1. Ag2BeGeS4 in I-4, Ge vacancy: r²SCAN with HSE06 band edges (remark: further charges may be stable) ε(2+/0) − Ev 0.83 eV, Ec − ε(2+/0) 1.83 eV, ε(0/1−) − Ev 1.52 eV, Ec − ε(0/1−) 1.13 eV, ε(1−/2−) − Ev 1.62 eV, Ec − ε(1−/2−) 1.04 eV
2. K3PaSn2S6 in C2/m, S monovacancy (VS), 4i position, fractional coordinates 0.26, 0, 0.71: DD-RSH-CAM ε(2+/1+) − Ev 0.62 eV, Ec − ε(2+/1+) 2.03 eV
3. Cu2Ru3O8 in C2/m, (42-1) slab, terminated by Cu over Ru3O8: r²SCAN change in distance of the outermost Cu atoms from the slab midplane on relaxation -0.16 Å
4. MnRu in Pm-3m, (100) slab, terminated by Ru over Mn: r²SCAN workfunction 4.0 eV
5. InGa7Sb8 in F-43m, Sb vacancy hopping, ion charge: -3, path: the easiest: r²SCAN+rVV10 on a learned potential's paths migration energy ΔEm 2.04 eV
6. wurtzite-stannite CZSiS, Al-for-Zn substitution (AlZn): DD-RSH-CAM (remark: further charges may be stable) ε(1+/0) − Ev 2.75 eV, Ec − ε(1+/0) 0.55 eV
7. Ca2VO4Cl in Pbcm, Mo on V's site: r²SCAN with HSE06 band edges number of unpaired electrons in the +1 charge state 0.00, number of unpaired electrons in the 0 charge state 1, number of unpaired electrons in the -1 charge state 0.00
8. KV4O8 in I4/m, (110) surface, ending in half a plane of K over O: r²SCAN isotropic surface stress f (tensile positive) 0.9 N/m
9. MgNi2O4 in I41/a, (001) slab, terminated by Mg over 2 O, from the bulk band edges: r²SCAN E_vac − E_CBM 4.2 eV
10. Mg3WN4 in Pmn21, Mg on W's site: DD-RSH-CAM ε(3+/2+) − Ev 1.32 eV, Ec − ε(3+/2+) 4.25 eV, ε(2+/1+) − Ev 2.30 eV, Ec − ε(2+/1+) 3.27 eV, ε(1−/2−) − Ev 3.15 eV, Ec − ε(1−/2−) 2.42 eV
11. LuMn0.25Ni0.75O3 in Pnma, randomly mixed alloy: r²SCAN+U average Ni–O bond length 1.98 Å, average Mn–O bond length 1.92 Å
12. CuGaSeS in Cc, (010) slab, terminated by GaSeS over Cu, from the bulk band edges: HSE06 E_vac − E_CBM 4.0 eV
13. wurtzite CdSe in P63mc, interstitial Cd: r²SCAN+rVV10 with HSE06 band edges (remark: further charges may be stable) spectral width of the emission at T = 300 K (h⁺ capture, initial q = +1) 0.36 eV
14. monoclinic HfO2 in P21/c, Al on Hf's site next to La on Hf's site: r²SCAN (remark: the host may rearrange around Al_Hf–La_Hf(0)) ε(0/2−) − Ev 0.83 eV
15. double perovskite La2CoFeO6 in R-3, (11-20) slab, terminated by 2 O over O, from the bulk band edges: r²SCAN+U VBM depth below vacuum 6.0 eV
16. SrMg2As2 in P-3m1, Li-for-Sr substitution (LiSr): DD-RSH-CAM ε(0/1−) − Ev 0.05 eV, Ec − ε(0/1−) 2.09 eV